Computed values

* Ge(100)-(2×1) with two H per dimer, one on each dimer atom, reaction Ge-H* + B2H6 → Ge-B2H5* + H2, A = 1.28 nm², P = 10 Pa: transition-state theory on optB88-vdW//r2SCAN+rVV10 (remark: r2SCAN+rVV10 missed its lab check on sticking probabilities; a higher saddle may lie on the way; other bonds change too; the saddle may be that of another motion) Arrhenius activation energy referenced to the adsorbed state at 250 °C 1.29 eV, log10 of the forward rate constant from the adsorbed state (s⁻¹) at 250 °C -0.7, decadic logarithm of the reverse reaction rate constant, k in s⁻¹, at 250 °C -2.4, base-10 logarithm of the reactive sticking coefficient, 250 °C -13.4
* OH-terminated amorphous HfO2 (6.7 OH nm⁻²), reaction O-H* + Hf(NMe2)4 → O-Hf(NMe2)3* + HNMe2 (Hf(NMe2)4 = tetrakis(dimethylamido)hafnium) at a full inhibitor layer of benzoic acid (bound by PhCOOH + OH* → C7H5O2* + H2O; 5.0 per nm²), A = 1.19 nm², P = 10 Pa: transition-state theory on rev-vdW-DF2//r2SCAN+rVV10 (remark: not checked against measurements; from a constrained structure, not a true saddle; one patch of a glass that a learned potential made; with estimated vibrations) log10 of the forward rate constant from the adsorbed state (s⁻¹) at 250 °C -80.0
* α-cristobalite SiO2(101) with 4.9 Si-H per nm², methoxo(methyl)bis(methylcyclopentadienyl)hafnium adsorbed, 1.63 nm² cell: transition-state theory on rev-vdW-DF2//r2SCAN+rVV10 (remark: not checked against measurements) log10 of the molecular desorption rate constant in s⁻¹ at 150 °C 12.8
* bare W(110), reaction HfCl4 → HfCl3* + Cl* at a full inhibitor layer of (dimethylamino)dimethyl(3,3,3-trifluoropropyl)silane (bound by SiMe2(C2H4CF3)(NMe2) → SiC6H13NF3* + CH3*; 1.3 per nm²), less one molecule per cell,, 1.48 nm² cell: r2SCAN+rVV10 (remark: not checked against measurements) transition-state energy referenced to the reactants at infinite separation -2.75 eV, energy barrier with respect to the adsorbed state 0.22 eV, ΔE_TS = E_TS(with inhibitor) − E_TS(without inhibitor), best site on each surface 0.27 eV, reaction energy to the adsorbed products, relative to the separated reactants -3.13 eV
* Si(100)-(2×1), with one NH2 and one H on each dimer, and every NH2 on the same side of the row versus amorphous SiO2 with 4.1 OH per nm², initial uptake of tetrakis(ethylmethylamido)hafnium with no inhibitor, precursor at 10 Pa: transition-state theory on optB88-vdW//r2SCAN+rVV10 (no better than guessing on published processes) (remark: r2SCAN+rVV10 missed its lab check on sticking probabilities; first steps on ideal surfaces, not a film's selectivity; one patch of a glass that a learned potential made; the slab has a lower form; this approach missed its lab check on selectivity; uptake on SiO2 may be too high) log10 of the uptake rate on nitrided silicon over that on SiO2 at 150 °C 0.0, log10 of the uptake rate on nitrided silicon over that on SiO2 at 250 °C -0.8, log10 of the uptake rate on nitrided silicon over that on SiO2 at 350 °C -2.0
* bare (0001) face of ruthenium, triisobutylaluminium adsorbed on a full inhibitor layer of aniline (bound by aniline → C6H6N* + ½ H2; 1.9 per nm²), A = 1.57 nm², P = 10 Pa: transition-state theory on optB88-vdW//r2SCAN+rVV10 (remark: not checked against measurements; with estimated vibrations) log10 of the equilibrium fractional coverage by the intact molecule at 250 °C, ignoring reactions 0.0
* pristine (100) surface of TiN, reaction [C6H6N]* + WCl5 → Cl* + [C6H6N]WCl4 at a full inhibitor layer of aniline (bound by aniline → C6H6N* + ½ H2; 4.5 per nm²), A = 1.78 nm², P = 10 Pa: transition-state theory on r2SCAN+rVV10 (remark: not checked against measurements; from a constrained structure, not a true saddle; its electronic state is in doubt; the adsorbed precursor is ionized, so this holds only at about one per cell; the top may be a constrained point on the way into the layer; with estimated vibrations) Arrhenius activation energy referenced to the adsorbed state at 400 °C 1.69 eV, log10 of the prefactor of the reaction from the adsorbed state in s⁻¹ at 400 °C 11.0, log10 of the forward rate constant from the adsorbed state (s⁻¹) at 400 °C -1.7
* bare (111) face of copper, reaction Ru(acac)2(CO)2 → Ru(acac)(CO)2* + acac* (Ru(acac)2(CO)2 = bis(acetylacetonato)dicarbonylruthenium), A = 1.48 nm² per cell: r2SCAN+rVV10 (remark: this method missed its lab check on barriers; a higher saddle may lie on the way; the adsorbed molecule has a nearly broken bond) energy barrier with respect to the adsorbed state 0.18 eV
* bare (110) face of molybdenum, reaction [O]* + Mo(CO)6 → [O]Mo(CO)5* + CO at a full inhibitor layer of acetic acid (bound by AcOH → C2H3O* + O* + ½ H2; 3.9 per nm²), A = 1.54 nm² per cell: r2SCAN+rVV10 (remark: not checked against measurements; the top may be a constrained point on the way into the layer) transition-state energy referenced to the reactants at infinite separation 0.43 eV
* amorphous WO3 surface bearing 4.1 OH groups per square nanometer, a model of the native oxide on W metal, tricarbonyl(trimethylenemethane)ruthenium adsorbed on a full inhibitor layer of 3-hexyne (bound by hexyne + H* → C6H11*; 2.7 per nm²), less one molecule per cell,, A = 1.46 nm² per cell: optB88-vdW//r2SCAN+rVV10 (remark: not checked against measurements; one patch of a glass that a learned potential made) molecular adsorption energy (negative if bound) -0.90 eV
* amorphous Si3N4 with 4.3 NH2 and 4.3 NH per 100 Å² of surface, reaction [C5H7O2]* + Ru(cymene)(chd) → [C5H7O2]Ru(cymene)* + chd (Ru(cymene)(chd) = (1,3-cyclohexadiene)(p-cymene)ruthenium) at a full inhibitor layer of acetylacetone (enol) (bound by Hacac + NH2* → C5H7O2* + NH3; 3.4 per nm²), A = 1.16 nm², P = 10 Pa: transition-state theory on HSE06-D3(BJ)//r2SCAN+rVV10 (remark: not checked against measurements; its edge-sharing tetrahedra may be unusually reactive; no saddle was found; one patch of a glass that a learned potential made; the products lie above the transition state; the slab has a lower form; with estimated vibrations) base-10 logarithm of the reactive sticking coefficient, 250 °C -24.8
* Si0.5Ge0.5(100)-(2×1), with one H on each dimer atom, reaction Ge-H* + Si3H8 → Ge-SiH2(SiH3)* + SiH4, 1.22 nm² cell: ωB97M-V//r2SCAN+rVV10 (remark: not checked against measurements; one random arrangement of the alloy) reaction energy to the adsorbed products, relative to the separated reactants -0.81 eV, overall reaction energy, separated reactants to separated products -0.63 eV, E_des of the gaseous product 0.18 eV